Calculated properties

[rev-vdW-DF2] HfZrS3Te [#164], neutral sulfur vacancy defect (site 2 of 3), 36-atom simulation cell: density of states within about 0.4 eV of the Fermi level = 0.383 states/eV per atom
[HSE06] CoAlF6 [#148], (10-10)-oriented surface, 4.3 Å thick layer: largest spin moment on one atom = 3.286 μB
[PET-OMat-S (machine-learned potential)] NiAuZn3 [#11]: lowest optical phonon at the zone centre (negative if imaginary) = 53.39 cm⁻¹
[r2SCAN+D3(BJ)] VPt2S3Se3 [#8], ultrathin sheet, 1-layer slab: largest spin moment on one atom = 1.318 μB
[SOGGA] Ca2CuO3 (dicalcium cuprate) [#71], phosphorus dopant on a copper site, on 1 of 5 sublattice sites: density of states within about 0.4 eV of the Fermi level = 0.128 states/eV per atom
[HSE06] Zr4NiC3 [#194], phosphorus dopant on a carbon site (site 1 of 2), on 1 of 18 sublattice sites: substitution energy = 0.12 eV
[r2SCAN+SOC] BaInAs [#62], (001)-oriented surface, 9.5 Å thick layer: surface energy = 0.52 J/m²
[r2SCAN+D3(BJ)] Te2Se [#160], neutral tellurium vacancy defect (6-fold site), 48-atom simulation cell: calculated widest gap near the Fermi level = 0.624 eV, calculated gap between filled and empty levels = 0.624 eV
[HSE06] LaRuPd2Al4 [R-3m], neutral La vacancy, 32-atom cell, from the pure elements (remark: doubtful: it includes the strain energy of another functional's geometry): defect formation energy = 3.75 eV
[r²SCAN] CdIn2SeTe3 [#1]: lattice constant a = 6.260 Å, lattice constant b = 6.284 Å, lattice constant c = 7.559 Å
[MS-PBEl] HfZr4C4 [#87], neutral zirconium vacancy defect, 36-atom supercell, referenced to the pure elements (remark: doubtful: it includes the strain energy of another functional's geometry): defect formation energy = 6.94 eV
[r²SCAN] LaYSn2Sb2O12 [P31m]: hole mass (harmonic mean over directions) = 2.913 m_e, energy of mixing from LaSnSbO6 and YSnSbO6 in the P-31m structure = -0.539 meV/atom
[LDA] ordered HfS0.5Se1.5 [#31], ultrathin sheet, 3-layer (remark: doubtful): electron affinity = 5.32 eV
[LDA] MgLaPdSi2 [#119], (100)-oriented surface, 6.3 Å thick layer: density of states within about 0.2 eV of the Fermi level = 0.719 states/eV per atom
[PET-OMat-S (machine-learned potential)] TaNb2WC4 [#160]: bulk modulus = 306 GPa
[r2SCAN+rVV10] Pd5Ag2 [C2/c], (110) surface, 9.0 Å film: surface energy = 1.89 J/m²
[MACE-MPA-0 (machine-learned potential)] In2GaAlAs4 [#156], neutral indium vacancy defect (site 2 of 2), 32-atom supercell, referenced to the pure elements: defect formation energy = 2.06 eV
[PBEsol] Bi2O2Te (bismuth oxytelluride) [#139], gadolinium dopant on a bismuth site, on 1 of 10 sublattice sites: density of states within about 0.4 eV of the Fermi level = 0.047 states/eV per atom, spin polarisation near the Fermi level = 1.82 %, net spin moment of the cell = 7 μB, largest spin moment on one atom = 6.848 μB
[PBEsol] LaAg3In2 [P63/mmc], (10-10) surface, 12.4 Å film: calculated band gap = 0.00 eV
[r²SCAN] TlBC4N4 (thallium tetracyanoborate) [#15], phosphorus dopant on a carbon site, on 1 of 16 sublattice sites: lattice constant a = 9.954 Å, lattice constant b = 14.43 Å, lattice constant c = 7.107 Å, mean distance from the doped site to its nearest neighbour = 1.521 Å, change in volume per atom = 2.745 %
[LDA] SrIrGaO6 [#149], (11-20)-oriented surface, 7.7 Å thick layer: work function = 6.04 eV
[HSE06] Zr3Ir2NiZnAl2 [#38], (010)-oriented surface, 12.2 Å thick layer (remark: doubtful: it includes the strain energy of another functional's geometry): surface energy = 2.38 J/m²
[PBEsol] In2Al10P4Bi3As5 [#1]: volume = 24.8 Å³ per atom
[HSE06] MgCdHgTe3 [#8], (010)-oriented surface, 9.2 Å thick layer: calculated band gap = 2.19 eV
[HSE06] LaSc2Ni [P4/mmm], (110) surface, 4.6 Å film: work function = 3.05 eV
[r²SCAN] Ba2CuZn [#194], (10-10)-oriented surface, 3.9 Å thick layer (remark: doubtful: the k-mesh, or the interpolation on it, may be too coarse): density of states within about 0.2 eV of the Fermi level = 1.164 states/eV per atom
[PET-OMat-S (machine-learned potential)] AgCu2PS4 [Pmn21], Au substituting for P, 1 in 4: substitution energy = 2.51 eV
[G0W0+BSE] ZnGaAlO4 [#74]: refractive index at 589 nm with excitons = 1.879
[HSEsol] CoPtSe4, gallium dopant on a cobalt site in a sheet, on 1 of 6 sublattice sites: density of states within about 0.4 eV of the Fermi level = 0.337 states/eV per atom
[evGW0@r2SCAN] langasite-type La3Ga5SnO14: calculated band gap = 5.69 eV [experimental value: band gap 4.6 eV (langasite family)]
[TASK] LiTaCoAl [#216]: mean electron mass = 0.65 electron masses
[PBEsol] MgNi6Ge6 [P6/mmm], (10-11) surface, 7.6 Å film: surface energy = 1.29 J/m²